DFT results

[DFT (r2SCAN)] yttrium zirconium oxide (YZrO3) (space group C2): energy spacing of the two uppermost valence bands = 0.01 eV
[DFT (r2SCAN)] hafnium molybdenum nitride (HfMoN2) (space group Pnma): minimum Mo–N interatomic distance = 2.11 angstrom, minimum Hf–N interatomic distance = 2.24 angstrom
[r2SCAN+rVV10] Sr-Mg-Pd-Bi compound Sr2MgPd4Bi3 (space group P-4m2): ρ × λ (worst axis) = 34.9 ×10⁻¹⁶ Ω m²
[DFT (r2SCAN)] Ta-Nb-V compound Ta2Nb6V (space group P-1): shortest Nb–Nb bond length = 2.79 angstrom, minimum Nb–V interatomic distance = 2.80 angstrom, minimum Ta–Nb interatomic distance = 2.84 angstrom